{"compound": "Cu3Au-type Pd3Sn", "system": "Fe at the Pd position, 1 in 24", "method": "PBEsol+SOC", "remark": "doubtful: the moment doesn't fit the electron count, so bands are partly filled on this k-mesh", "total magnetic moment per cell [μB]": 3.094, "highest spin magnetic moment among all atomic sites [μB]": 2.940, "maximum absolute local orbital moment [μB]": 0.219}
{"compound": "(10-10) trigonal Ba6Pt2Au surface", "space_group": "P-31m", "system": "20.5 Å film", "method": "PET-MAD-S 1.6 (machine-learned potential)", "surface energy per unit area [J/m2]": 0.57}
{"compound": "(110) cubic RhNiZn2 surface", "space_group": "Fm-3m", "system": "4.1 Å film", "method": "HSE", "remark": "doubtful: it includes the strain energy of another functional's geometry", "surface energy per unit area [J/m2]": 1.60}
{"compound": "(100) tetragonal RhGa3 surface", "space_group": "P42/mnm", "system": "6.5 Å film", "method": "HSE", "calculated electronic band gap [eV]": 0.00}
{"compound": "tetragonal Cr2Co", "space_group": "I4/mmm", "system": "Al at the Co position, 1 in 9", "method": "r²SCAN", "DOS within ~0.4 eV of EF [states/eV per atom]": 0.835}
{"compound": "cubic Zr4O", "space_group": "Pm-3m", "system": "neutral missing O atom, 40-atom cell", "method": "SCAN+rVV10", "DOS within ~0.4 eV of EF [states/eV per atom]": 0.845}
{"compound": "trigonal NiCu3Al2", "space_group": "P3m1", "system": "Pt at the Ni position (next to 6 Cu and 6 Ni), 16.7% Pt", "method": "r²SCAN", "DOS within ~0.4 eV of EF [states/eV per atom]": 0.440, "degree of spin polarisation around EF [%]": -9.64}
{"compound": "orthorhombic MoFe2B4", "space_group": "Immm", "method": "GGA-PBEsol", "DOS within ~0.2 eV of EF [states/eV per atom]": 0.537, "degree of spin polarisation around EF [%]": -62.85, "highest spin magnetic moment among all atomic sites [μB]": 0.724}
{"compound": "hexagonal Ti3VC2", "space_group": "P63/mmc", "system": "neutral interstitial N, 48-atom cell, from the pure elements", "method": "MACE-MPA-0 (machine-learned potential)", "remark": "doubtful: the cells may differ in a second way, such as a distortion that only some of them made, so their differences needn't come from the stated change", "defect formation enthalpy ΔHf [eV]": -3.73}
{"compound": "1T-TiTe2", "space_group": "P-3m1", "system": "Zr substituting for Ti, 1 in 9", "method": "r2SCAN+D3(BJ)-ATM", "DOS within ~0.4 eV of EF [states/eV per atom]": 0.445}
{"compound": "YCo2Ge2", "space_group": "I4/mmm", "system": "(100) surface, 5.8 Å film", "method": "r2SCAN+rVV10", "electron work function [eV]": 4.23}
{"compound": "triclinic dibismuth tetroxide", "space_group": "P-1", "system": "Ir at the Bi position (6-fold site), 1 in 12", "method": "CAM-B3LYP", "remark": "doubtful", "calculated width of the largest electronic gap close to EF [eV]": 3.675, "observed": "undoped BiO2 (monoclinic, C2/c): optical gap = 2.0 eV (powder, UV-Vis diffuse reflectance)"}
{"compound": "orthorhombic CoIr2Ni3GeSi5", "space_group": "Pmm2", "method": "SCAN+rVV10", "net magnetization [Bohr magnetons per atom]": 0.05}
{"compound": "rhombohedral Li2ReO3", "space_group": "R-3c", "system": "Nb at the Re position, 1 in 8", "method": "GGA-PBEsol", "remark": "doubtful", "substitution energy [eV]": -4.61}
{"compound": "(100) triclinic Au4InSi surface", "space_group": "P-1", "system": "8.9 Å film", "method": "LDA", "remark": "doubtful: the cells may differ in a second way, such as a distortion that only some of them made, so their differences needn't come from the stated change", "DOS within ~0.2 eV of EF [states/eV per atom]": 0.348}
{"compound": "(10-10) hexagonal Zr2MoB6 surface", "space_group": "P6/mmm", "system": "18.6 Å film", "method": "HSE", "calculated electronic band gap [eV]": 0.00}
{"compound": "tetragonal Ti2MnPt2CuAl2", "space_group": "P-4m2", "system": "Ge at the Al position, 1 in 8", "method": "HSE", "substitution energy [eV]": 1.32}
{"compound": "trigonal ZrNb2MoN4", "space_group": "P3m1", "method": "GGA-PBEsol", "DOS within ~0.4 eV of EF [states/eV per atom]": 0.364}
{"compound": "CaIn2Ir4Sn4", "space_group": "I-42m", "method": "HSE", "remark": "doubtful: the gap is so narrow that the bands may be crossed or inverted", "calculated Eg^dir [eV]": 0.454}
{"compound": "(110) tetragonal Cr2Rh3Zn surface", "space_group": "P4/mmm", "system": "6.3 Å film", "method": "GGA-PBEsol", "electron work function [eV]": 4.81}
{"compound": "2Ha-tantalum(IV) selenide", "system": "Pt at the Ta position, 1 in 8", "method": "r2SCAN+D3(BJ)", "lattice constant a [Å]": 3.428, "lattice parameter c [Å]": 12.96, "mean distance between the dopant and its 6 nearest neighbours [Å]": 2.620, "relative change in volume per atom [%]": -1.153}
{"compound": "(10-10) trigonal Ti6N2O surface", "space_group": "P-31m", "system": "4.5 Å film", "method": "r²SCAN", "surface energy per unit area [J/m2]": 2.77}
{"compound": "(110) monoclinic CoNi2 surface", "space_group": "C2/c", "system": "10.6 Å film", "method": "GGA-PBEsol", "calculated electronic band gap [eV]": 0.00}
{"compound": "orthorhombic In4ClI3", "space_group": "Cmmm", "system": "neutral missing Cl atom, 32-atom cell, from the pure elements", "method": "GGA-PBEsol", "remark": "doubtful: the cell's symmetry or starting geometry may have kept it from a lower structure", "defect formation enthalpy ΔHf [eV]": 2.67}
{"compound": "trigonal TlCdSbBr6", "space_group": "P312", "method": "HSE", "calculated width of the largest electronic gap close to EF [eV]": 3.224, "calculated HOMO-LUMO energy gap ΔEHL [eV]": 3.224}
{"compound": "rhombohedral GaAl5P6", "space_group": "R3", "system": "neutral missing Al atom (site 2 of 3), 48-atom cell", "method": "GGA-PBEsol", "remark": "doubtful: the moment doesn't fit the electron count, so bands are partly filled on this k-mesh", "calculated width of the largest electronic gap close to EF [eV]": 1.385, "calculated HOMO-LUMO energy gap ΔEHL [eV]": 0.000}
{"compound": "rhombohedral PdNi2RhO6", "space_group": "R3", "method": "r²SCAN", "net magnetization [Bohr magnetons per atom]": 0.30}
{"compound": "tetragonal CdZn3S2Te2", "space_group": "P-4m2", "system": "Se at the Te position, 1 in 8", "method": "OFR2", "calculated width of the largest electronic gap close to EF [eV]": 0.979, "calculated HOMO-LUMO energy gap ΔEHL [eV]": 0.979}
{"compound": "C14 TiCr2", "system": "Si at the Cr position (6-fold site), 1 in 24", "method": "GGA-PBEsol", "DOS within ~0.4 eV of EF [states/eV per atom]": 0.812}
{"compound": "(0001) trigonal Ta2W surface", "space_group": "P-3m1", "system": "8.5 Å film", "method": "TM", "remark": "doubtful: it includes the strain energy of another functional's geometry", "surface energy per unit area [J/m2]": 3.38}
{"compound": "orthorhombic W4Ru3Ir", "space_group": "Fmm2", "method": "PET-OMAD-S (machine-learned potential)", "atomic volume [Å3/atom]": 14.6}
{"compound": "(11-20) trigonal MgCdSSe surface", "space_group": "P3m1", "system": "10.4 Å film", "method": "HSE", "surface energy per unit area [J/m2]": 0.41}